r2SCAN meta-GGA predicts that SrLaAg2Pb2 (P-3m1, #164) has a mass density of 8.268 g/cm³, a mean NN distance of 3.064 Å, an a-axis length of 4.943 Å, a unit cell dimension c of 8.131 Å and a ⟨dNN⟩ (Pb site, 3-fold coordination) of 2.855 Å.